When gaseous Cu(MeCp)2 (name: bis(methylcyclopentadienyl)copper) is calculated with ωB97X-D3(BJ), the center-to-ligand d_min(Cu–C) is 2.053 angstrom, the longest Cu–C distance from the central atom to a ligand is 2.918 angstrom and the MeCp-Cu-MeCp angle is 147 degrees.